| crystal | symmetry | case | functional | remark | ΔE_sub [eV] |
|---|---|---|---|---|---|
| tetragonal ordered In0.5Al0.5N | I-42d | Hg-for-Al substitution, 1 of 10 replaced | PBE | doubtful: it includes the strain energy of another functional's geometry | 6.74 |